DFT results

Formula	Symmetry	Case	Functional	Result
CoMnEuAs2	I-4m2	uniaxial strain ε = -2.4% along [110]	PBEsol	largest spin moment on one atom 6.669 μB; energy relative to the unstrained cell 5.256 meV/atom; uniaxial stress, positive in tension -4.093 GPa
PbSiPAs	R3m	-	PBE+D3(BJ)	energy of formation 0.09 eV/atom